{"formula": "amorphous phase of In₂O₃", "case": "reaction In-O + NH3 → In-NH2 + H-O of one molecule with one In-O bond, saddle point, typical In–O bond of 2.16 Å (attacked In: 6 O, leaving O: 4 In at 100°, 110°, 127° to the bond)", "xc": "r2SCAN+rVV10", "remark": "a learned potential made the glass; other bonds change too", "Bader charge of the attacked In [e]": 1.92, "Bader charge of the leaving O [e]": -1.27, "Bader charge of the molecule's N [e]": -1.46, "Bader charge of the transferred H [e]": 0.54}